CoMn3Te4 [C2/m] by MACE-MPA-0 (machine-learned potential) -> formation energy -0.10 eV/atom
ScAlN₂ [No. 5] by DFT (PBEsol) (remark: doubtful: it includes the strain energy of another functional's geometry) -> formation energy -1.60 eV/atom
MoSSe [No. 187] by PBE+D3(BJ) -> formation energy -0.83 eV/atom
Pb₂SeTe [No. 166] by DFT (PBEsol) -> formation energy -0.45 eV/atom
CdMgPt₄ [No. 174] by PW91 (remark: doubtful: it includes the strain energy of another functional's geometry) -> formation energy -0.40 eV/atom
CSn₃O₈ [No. 160] by MACE-MPA-0 (machine-learned potential) -> formation energy -1.12 eV/atom
FeCoPt₂B₄ [No. 6] by DFT (PBE) (remark: doubtful: it includes the strain energy of another functional's geometry) -> formation energy -0.16 eV/atom
OsNi₂GaO₆ [No. 14] by PBE+U -> formation energy -1.43 eV/atom
Ca2Hg3Ge [R-3m] by DFT (r2SCAN) (remark: doubtful: it includes the strain energy of another functional's geometry) -> formation energy -0.31 eV/atom
KYHf₂O₆ [No. 123] by DFT (PBE) -> formation energy -3.20 eV/atom
KYAlTaO₆ [No. 99] by DFT (PBE) -> formation energy -2.90 eV/atom
RuCoAl₂ [No. 123] by vdW-DF-C09 (remark: doubtful: it includes the strain energy of another functional's geometry) -> formation energy -0.59 eV/atom
rutile-type ZrO₂ [No. 136] by PW91 (remark: doubtful: it includes the strain energy of another functional's geometry) -> formation energy -3.51 eV/atom [measured: ZrO2 (monoclinic, P21/c): formation enthalpy -258.1 kcal/mol]
Co3Ni2Si10 [Immm] by MACE-MPA-0 (machine-learned potential) -> formation energy -0.45 eV/atom
MgSn₇O₈ [No. 160] by DFT (PBE) -> formation energy -1.13 eV/atom
Sr₄MoFe₃O₁₂ [No. 123] by DFT (PBEsol) -> formation energy -2.23 eV/atom
β-Sn₃N₄ by DFT (PBEsol) (remark: doubtful: it includes the strain energy of another functional's geometry) -> formation energy 0.13 eV/atom
HfMo₂Cr [No. 10] by SevenNet-0 (machine-learned potential) (remark: doubtful: it relaxed to a cell whose proportions differ from the given one's by over 8%) -> formation energy 0.02 eV/atom
Sn8SSe7 [Pm] by rev-vdW-DF2 -> formation energy -0.49 eV/atom
6H-SiC [No. 186] by BLYP (remark: doubtful: it includes the strain energy of another functional's geometry) -> formation energy -0.26 eV/atom [measured: formation enthalpy -65.2 kJ/mol (6H, 298 K)]
LaNiLi [P-62m] by PET-OMat-S (machine-learned potential) -> formation energy -0.16 eV/atom
Pb₂Hg₂S₃Se [No. 160] by r2SCAN+rVV10 -> formation energy -0.31 eV/atom
GeBi₂SeTe₃, atomically thin sheet by DFT (r2SCAN) (remark: doubtful: it includes the strain energy of another functional's geometry) -> formation energy -0.22 eV/atom
GaCu [P3m1] by vdW-DF-C09 (remark: doubtful: it includes the strain energy of another functional's geometry) -> formation energy 0.06 eV/atom